Simulation summary

r2SCAN gives intermetallic Y$_{2}$MgCo$_{4}$Zn (Pmm2, No. 25) a ΔE$_{f}$ of -0.16 eV/atom.
PBE gives intermetallic MgTi$_{2}$Co$_{4}$Be (P4/mmm, No. 123) a ΔE$_{f}$ of -0.29 eV/atom.
r²SCAN+U gives MnTaO2F4 (P1) a V/N of 14.0 Å³ per atom.
HSE06 gives TlCaSiF7 (Cmcm) a theoretical min. direct gap of 4.43 eV.
r2SCAN predicts that the cesium iron oxide CsFeO$_{2}$ (Pnma, No. 62) has a net spin moment of 0.00 Bohr magnetons per atom.
r²SCAN+U gives the rubidium copper titanium fluoride Rb$_{2}$CuTi$_{2}$F$_{12}$ (C2/m, No. 12) a V/N of 16.1 Å³ per atom.
r2SCAN gives Na$_{4}$Si$_{2}$As$_{2}$O$_{3}$ (P321, No. 150) (metal: Na) a cathodic limit vs. Na of 0.72 V, a theoretical Na capacity of the first reduction plateau of 103 mAh/g, a V$_{ox}$ vs. Na of 0.83 V and a gravimetric capacity from sodium released in the initial oxidation step of 62 mAh/g.
r2SCAN predicts that the barium cobalt sulfide BaCo$_{4}$S$_{4}$ (I4/m, No. 87) has a highest magnetic moment on any atom of 1.52 μB, a volume magnetization μ$_{0M}$ of 0.00 T, an absolute value of the spin polarization at E$_{F}$ of 0.0 % and an energy of the lowest non-ferromagnetic order relative to the ferromagnetic state of -82 meV per magnetic atom.
r2SCAN gives the titanium manganese nitride Ti$_{3}$MnN (Pm$\bar{3}$m, No. 221) a V/N of 13.9 Å³ per atom.
r2SCAN predicts that the calcium iron oxide CaFe$_{2}$O$_{4}$ (Cmcm, No. 63) has a ρ of 4.82 g/cm3. When CaFe2O4 (Pnma) is measured, the density is 4.68 g/cm³.
rev-vdW-DF2 predicts that LiCN (P4/nmm) has a net spin moment of 0.00 Bohr magnetons per atom.
PBEsol predicts that Sc$_{2}$Ti$_{2}$B$_{5}$C (P$\bar{3}$m1, No. 164) has a net spin moment of 0.00 Bohr magnetons per atom.